Calculated properties

When an O atom (neighbours Ga at 1.84 Å (which has 4 O), Zn at 1.89 Å (3 O), In at 2.09 Å (4 O); 2.82 Å from the defect) at an O vacancy (charge +2; the missing O was bonded to 1 In, 1 Ga and 1 Zn; nearest metals In at 2.3 Å, Zn at 2.4 Å, Ga at 2.7 Å, Zn at 2.9 Å and Zn at 3.5 Å) in amorphous InGaZnO4 with a low mass density of 4.75 g cm⁻³ is calculated with HSE06 ΔSCF on r²SCAN geometries (remark: not checked against measurements; a learned potential made the glass; includes a lasting rearrangement of the glass; without the cell's charged background, about 0.2 eV higher per unit of positive charge), the ΔBE(O 1s) relative to the O mean in the defect-free film is 1.03 eV.